formula	symmetry	system	functional	remark	result
Al₂O₃ film on a cation-terminated (001) In₀.₅Ga₀.₅As substrate	-	Al atom (bonded to 5 O at 1.74 to 2.13 Å; 3.5 Å from the defect's centre; 5.2 Å into the amorphous Al2O3 from the interface) at an O vacancy (charge +2; 5.8 Å into the amorphous Al2O3 from the interface) in a stack	r2SCAN ΔSCF on HSE06 geometries	atoms' shifts narrowly missed their lab check; one small model of the interface; the alloy is an ordered stand-in; atoms move off their sites; the frozen core made Al's shifts 12% off in test molecules	Al 2p BE shift vs. the same atom without the defect 0.75 eV
alpha-alumina	#167	chlorine–chlorine defect pair (Cl_O–Cl_O), charge +2, atom: Al with 4 O at 1.79 to 1.94 Å and 2 Cl at 2.27 to 2.29 Å, 2.3 Å from the defect	r2SCAN ΔSCF	such values missed their lab check, which had only other elements	Al 2p XPS chemical shift relative to the defect-free host 0.64 eV; initial-state Al 2p binding-energy shift with respect to the pristine crystal 0.76 eV; final-state relaxation contribution to the Al 2p BE shift from the perfect-lattice value -0.12 eV
β-gallium oxide	#12	aluminum–vacancy defect pair (Al_Ga–V_Ga), charge -3, on the Ga site with 4 O at 1.84 to 1.87 Å, atom: Al with 6 O at 1.87 to 1.95 Å, part of the defect	r2SCAN ΔSCF	such values missed their lab check, which had only other elements	ΔEB(Al 2p) relative to Al_Ga (q = 0) -1.91 eV; initial-state term of ΔEB(Al 2p) (reference: Al on the Ga site, defect charge 0) -1.91 eV; final-state component of the Al 2p CLS (vs. Al_Ga with q = 0) 0.00 eV
anatase TiO2	I41/amd	Al on Ti's site next to interstitial H, charge 0, atom: Al with 6 O at 1.85 to 1.96 Å, part of the defect	r2SCAN ΔSCF	such values missed their lab check, which had only other elements	ΔEB(Al 2p) relative to Al_Ti (q = -1) 0.10 eV; initial-state term of ΔEB(Al 2p) (reference: Al on the Ti site, defect charge -1) 0.08 eV; final-state component of the Al 2p CLS (vs. Al_Ti with q = -1) 0.02 eV
aluminum nitride	-	boron–nitrogen defect pair (B_Al–Nᵢ), charge -1, atom: Al with 5 N at 1.85 to 2.16 Å, 2.2 Å from the defect	PBEsol ΔSCF on r2SCAN geometries	such values missed their lab check, which had only other elements	Al 2p XPS chemical shift relative to the defect-free host -0.62 eV
all-amorphous Al₂O₃-on-InGaZnO₄ stack	-	Al atom (bonded to 3 O at 1.72 to 1.77 Å and 1 N at 1.87 Å; bonded to the added N; 0.5 Å into the amorphous Al2O3 from the interface) at an O vacancy with added NH (charge +2; 1.4 Å into the amorphous InGaZnO4 from the interface) in a stack	PBEsol ΔSCF on HSE06 geometries	atoms' shifts narrowly missed their lab check; one small model of the interface; includes a wider rearrangement of the stack; the passivant doesn't stay bonded at the defect; the frozen core made Al's shifts 12% off in test molecules	Al 2p BE shift vs. the same atom without the defect 0.55 eV; Al 2p core-level shift in the initial-state approximation, with respect to the same atom in the absence of the defect 0.63 eV; contribution of final-state screening to the aluminum 2p XPS shift compared with the same atom without the defect -0.08 eV
α-quartz SiO2	P3221	Al on Si's site next to C on O's site, charge +1, atom: Al with 3 O at 1.67 to 1.93 Å and 1 C at 2.00 Å, part of the defect	HSE06 ΔSCF on r2SCAN geometries	such values missed their lab check, which had only other elements	ΔEB(Al 2p) relative to Al_Si (q = -1) 2.81 eV
(0001) GaN capped with Al₂O₃	-	Al atom (bonded to 4 O at 1.69 to 1.84 Å; 2.3 Å from the defect's centre; 1.8 Å into the amorphous Al2O3 from the interface at the Ga face (0001) of GaN) at an O vacancy (charge +2; 0.8 Å into the amorphous Al2O3 from the interface at the Ga face (0001) of GaN) in a stack	PBEsol ΔSCF on HSE06 geometries	atoms' shifts narrowly missed their lab check; one small model of the interface; the glass has partly ordered; includes a wider rearrangement of the stack; the frozen core made Al's shifts 12% off in test molecules	Al 2p BE shift vs. the same atom without the defect 0.82 eV; Al 2p core-level shift in the initial-state approximation, with respect to the same atom in the absence of the defect 0.75 eV; contribution of final-state screening to the aluminum 2p XPS shift compared with the same atom without the defect 0.07 eV
all-amorphous ZrO₂-on-Al₂O₃ stack	-	Al atom (bonded to 5 O at 1.76 to 1.90 Å; 4.4 Å from the defect's centre; 0.3 Å into the amorphous Al2O3 from the interface) at interstitial H (charge +1; 1.6 Å into the amorphous Al2O3 from the interface) in a stack	HSE06 ΔSCF	atoms' shifts narrowly missed their lab check; one small model of the interface; the frozen core made Al's shifts 12% off in test molecules	Al 2p BE shift vs. the same atom without the defect 0.26 eV
a-Al₂O₃/SnO(001) heterostructure	-	Al atom (bonded to 4 O at 1.85 to 1.98 Å and 1 Sn at 2.66 Å; 0.6 Å into the amorphous Al2O3 from the interface) in a stack	PBEsol ΔSCF on HSE06+D3(BJ) geometries	atoms' shifts narrowly missed their lab check; one small model of the interface; the frozen core made Al's shifts 12% off in test molecules	aluminum 2p binding energy minus its average over the interior of the amorphous Al₂O₃ layer 0.07 eV; Al 2p XPS shift (initial-state part, referenced to the average peak position inside the amorphous Al₂O₃ film) 0.93 eV; final-state screening component of the Al 2p XPS shift from the mean line in the bulk-like region of the amorphous Al₂O₃ -0.86 eV
all-amorphous Al₂O₃-on-SiO₂ stack	-	Al atom (bonded to 1 H at 1.62 Å and 3 O at 1.73 to 1.82 Å; bonded to the added H; 4.6 Å into the amorphous Al2O3 from the interface) at interstitial H (charge -1; 5.4 Å into the amorphous Al2O3 from the interface) in a stack	r2SCAN ΔSCF on HSE06 geometries	atoms' shifts narrowly missed their lab check; one small model of the interface; includes a wider rearrangement of the stack; atoms move off their sites; the frozen core made Al's shifts 12% off in test molecules	Al 2p binding energy shift relative to the average inside the defect-free amorphous Al₂O₃ -0.93 eV
amorphous HfO2 on amorphous Al2O3	-	Al atom (bonded to 4 O at 1.82 to 2.01 Å; 1.6 Å from the defect's centre; 1.9 Å into the amorphous Al2O3 from the interface) at an O vacancy (charge 0; 0.3 Å into the amorphous Al2O3 from the interface) in a stack	PBEsol ΔSCF on HSE06 geometries	atoms' shifts narrowly missed their lab check; one small model of the interface; the frozen core made Al's shifts 12% off in test molecules	Al 2p binding energy shift relative to the average inside the defect-free amorphous Al₂O₃ -0.55 eV; ΔE_init(Al 2p) relative to the mean binding energy inside defect-free a-Al₂O₃ 0.22 eV; total minus initial-state Al 2p BE shift, both measured from the mean line inside the amorphous Al₂O₃ with the defect absent -0.77 eV
(0001) Al₀.₂₅Ga₀.₇₅N capped with Al₂O₃	-	Al atom (bonded to 3 O at 1.78 to 1.88 Å and 1 N at 1.89 Å; 3.5 Å from the defect's centre; 0.9 Å into the amorphous Al2O3 from the interface at the N face (000-1) of Al0.25Ga0.75N) at an O vacancy (charge +2; 2.9 Å into the amorphous Al2O3 from the interface at the N face (000-1) of Al0.25Ga0.75N) in a stack	r2SCAN ΔSCF on HSE06 geometries	atoms' shifts narrowly missed their lab check; one small model of the interface; the glass has partly ordered; includes a wider rearrangement of the stack; atoms move off their sites; the frozen core made Al's shifts 12% off in test molecules; includes this model's interface dipole	Al 2p CLS vs. the mean BE in the defect-free Al₀.₂₅Ga₀.₇₅N interior 2.49 eV
all-amorphous Al₂O₃-on-InGa₃Zn₂O₈ stack	-	Al atom (bonded to 5 O at 1.77 to 2.06 Å; 3.4 Å into the amorphous Al2O3 from the interface) in a stack	PBEsol ΔSCF on HSE06 geometries	atoms' shifts narrowly missed their lab check; one small model of the interface; the frozen core made Al's shifts 12% off in test molecules	aluminum 2p binding energy minus its average over the interior of the amorphous Al₂O₃ layer 0.26 eV; Al 2p XPS shift (initial-state part, referenced to the average peak position inside the amorphous Al₂O₃ film) 0.28 eV; final-state screening component of the Al 2p XPS shift from the mean line in the bulk-like region of the amorphous Al₂O₃ -0.02 eV
amorphous Al2O3 between TiN(001) electrodes with 5.2 more O per nm²	-	Al atom (bonded to 4 O at 1.73 to 1.79 Å; 5.0 Å into the amorphous Al2O3 from the electrode's outer plane) in a stack	PBEsol ΔSCF on r2SCAN geometries	atoms' shifts narrowly missed their lab check; one small model of the interface; the stack has a lower, rebuilt form; the shift's zero is unsure by a few tenths of an eV; the frozen core made Al's shifts 12% off in test molecules	Al 2p core-level shift with respect to the mean binding energy in a-Al₂O₃ 3–5.5 Å from the metal 0.59 eV; initial-state Al 2p binding-energy shift, referenced to the average in the a-Al₂O₃ at 3–5.5 Å from the metal 0.42 eV; total minus initial-state Al 2p core-level shift (both relative to the mean line in amorphous Al₂O₃ at 3 to 5.5 Å from the metal) 0.17 eV
Al2O3 on Ga-terminated GaAs(001)	-	Al atom (bonded to 5 O at 1.81 to 1.93 Å; 3.4 Å into the amorphous Al2O3 from the interface) in a stack	PBEsol ΔSCF on HSE06 geometries	atoms' shifts narrowly missed their lab check; one small model of the interface; the frozen core made Al's shifts 12% off in test molecules	aluminum 2p binding energy minus its average over the interior of the amorphous Al₂O₃ layer 0.01 eV; Al 2p XPS shift (initial-state part, referenced to the average peak position inside the amorphous Al₂O₃ film) 0.12 eV; final-state screening component of the Al 2p XPS shift from the mean line in the bulk-like region of the amorphous Al₂O₃ -0.11 eV